First-principles data

We ran r²SCAN on the (102) surface of AgThNTe (P4/nmm) and found that its ionization potential is 4.06 eV.